| crystal | symmetry | method | bulk elastic modulus [GPa] |
|---|---|---|---|
| K$_2$PtSb$_2$ | Cmcm, no. 63 | MACE-MPA-0+D3(BJ) (machine-learned potential) | 25 |
| NbMo$_2$In$_9$ | Fmmm, no. 69 | PET-OMat-S (machine-learned potential) | 85 |
| HfZrTi$_2$Ge$_2$Si$_6$ | C2, no. 5 | PET-MAD-S 1.6 (machine-learned potential) | 121 |
| ScInS$_2$ | R$\bar{3}$m, no. 166 | GGA-PBEsol | 55 |
| Fe$_2$Co$_3$Si | P$\bar{3}$m1, no. 164 | GGA-PBEsol | 219 |
| Ba$_4$Zn$_5$Bi | C2/m, no. 12 | GGA-PBEsol | 25 |
| ZrTaRu2 | Fm-3m | HISS | 250 |
| Ti$_3$Co$_2$Cu | P4/mmm, no. 123 | PET-OMat-S (machine-learned potential) | 142 |
| Rb$_2$BeO$_2$ | I4/mmm, no. 139 | BEEF-vdW | 25 |
| BAl$_2$N$_3$ | Cmc2$_1$, no. 36 | PET-OMAD-S (machine-learned potential) | 239 |
| Ir4Ni | R-3m | GGA-PBEsol | 353 |
| MgZr$_2$Rh | P4mm, no. 99 | GGA-PBEsol | 99 |
| Ca$_4$Au$_4$As$_3$P | Fmm2, no. 42 | GGA-PBEsol | 70 |
| Na2BaPtO4 | I-4m2 | GGA-PBEsol | 66 |
| Mg$_2$Sb$_2$O$_7$ | C2/m, no. 12 | MACE-MPA-0 (machine-learned potential) | 84 |
| VNiSi | P63/mmc | PET-OMat-S (machine-learned potential) | 194 |